Q: What does r2SCAN-D4//ωB97X-D3(BJ) give for the gas-phase dissociative electron attachment e⁻ + 2-C5F8 → CF3CCCF2⁻ + CF3 (parent molecule: octafluoro-2-pentyne) (remark: not checked against measurements)?
A: The E_th (thermochemical, 0 K) is 1.06 eV.

Task: estimate the PBE0-D3(BJ)//ωB97X-D3(BJ) result for the gas-phase dissociative ionization e⁻ + MoO(Me-amd)2 → MoO(Me-amd)⁺ + Me-amd + 2 e⁻ (Me-amd: N,N'-dimethylacetamidinato) (remark: not checked against measurements).
Answer: E_th (thermochemical, 0 K) 10.87 eV